Simulation summary

Calculations on Co₇Al₂ (space group P3̄m1, #164) (ferromagnetic) with vdW-DF-C09 yield a net magnetic moment μ of 1.0 μB per atom. With LDA, we obtain for W₃CoNi₄ (space group P4/mmm, #123) (constrained to the Fe₃CoNi₄ lattice) a net magnetic moment μ of 0.2 μB per atom. With r2SCAN, we obtain for ordered FeIn₀.₅Ga₁.₅Se₄ (space group C2, #5) (AFM, alternating (001) planes) a net magnetic moment μ of 0.0 μB per atom. Calculations on Co₄Ga₃Ge (space group R3, #146) with r2SCAN yield a net magnetic moment μ of 0.4 μB per atom. Calculations on Fe₂In₃ (space group P3̄m1, #164) ((0001) in-plane biaxial strain of +1%) with WC yield a net magnetic moment μ of 0.9 μB per atom. With mBEEF, we obtain for Co₂PdSiO₄ (space group Fmm2, #42) ((001) in-plane biaxial strain of -1.5%) a net magnetic moment μ of 0.8 μB per atom. With vdW-DF2, we obtain for CuMnO₂ (space group P1̄, #2) a net magnetic moment μ of 0.0 μB per atom. With SCAN, we obtain for L12 Fe3Ga (space group Pm-3m) a net magnetic moment μ of 1.8 μB per atom.